{"formula": "methylated amorphous SiO₂ as a model for SiOCH, with 2.8 Si–CH₃ nm⁻² and 1.4 OH nm⁻²", "case": "reaction O-H* + Ru(cymene)(chd) → O-Ru(cymene)(chd·H)* (Ru(cymene)(chd) = (1,3-cyclohexadiene)(p-cymene)ruthenium) at a full inhibitor layer of (dimethylamino)trimethylsilane (bound by SiMe3(NMe2) + H* → SiC3H9* + C2H7N; 0.7 per nm²), lateral cell area: 1.45 nm²", "xc": "r2SCAN+rVV10", "remark": "not checked against measurements; from a constrained structure, not a true saddle; one patch of a glass that a learned potential made; the slab may have a lower form", "transition-state energy (relative to the separated reactants) [eV]": 0.86, "activation barrier (from the adsorbed state) [eV]": 1.67, "shift of the transition-state energy by the inhibitor (inhibited less uninhibited surface, each at its best site) [eV]": 0.86}